Computed values

Compound  Space group  Functional  Result
monoclinic rubidium strontium zinc chloride (RbSrZnCl₅)  C2/c  r2SCAN+rVV10 shifted to the HSE06 gap  threshold energy for direct absorption of 1 per micrometer 6.22 eV; calculated absorption onset energy minus bandgap 0.06 eV; threshold energy for direct absorption of 10 per micrometer 6.87 eV; direct absorption coefficient at 589 nm 0.00 per μm; ideal solar cell efficiency η (thickness L = 0.5 μm, direct absorption) 0.0 %
KTl2AuO2  Pnnm  r2SCAN+rVV10  n(Au 5d) per atom summed over filled states 9.4; occupied Au 5d band centre relative to the VBM -2.82 eV; n(O 2p) per atom summed over filled states 5.0; occupied O 2p band centre relative to the VBM -2.55 eV
hexagonal titanium manganese aluminum germanide (Ti₃MnAl₃Ge₂)  P6̄2m  r2SCAN  Mn quadrupolar coupling magnitude 5.56 MHz; highest-frequency Mn NQR line 1.67 MHz; Al-site V_zz -2.25 ×10²¹ V/m²; (V_xx − V_yy)/V_zz at the Al site 0.29; Al quadrupolar coupling magnitude 7.97 MHz; highest-frequency Al NQR line 2.35 MHz
delta-Ni₂Al₃  -  r2SCAN  resistivity–mean free path product along the worst axis 20.9 ×10⁻¹⁶ Ω m²
trigonal calcium tin iridium oxide (CaSnIrO₆)  P3̄1c  r2SCAN  ab-plane hole mass 2.4 m_0; c-axis hole mass m_h,c 10 m_0
tetragonal Ru₂TaIn intermetallic  P4/mmm  r2SCAN  N_4d(E_F) of Ru in states/(eV·Ru atom) 0.43; N_5d(E_F) of Ta in states/(eV·Ta atom) 0.13; N_5s(E_F) of In in states/(eV·In atom) 0.005; N_5p(E_F) of In in states/(eV·In atom) 0.035
rhombohedral SrCa₃Pt₈ intermetallic  R3m  r2SCAN  Sr-site V_zz 0.00 ×10²¹ V/m²
orthorhombic Sc₂InAl intermetallic  Pmmm  r2SCAN  optical reflectivity R at 450 nm 48 %; optical reflectivity R at 550 nm 48 %; optical reflectivity R at 633 nm 50 %; optical reflectivity R at 650 nm 50 %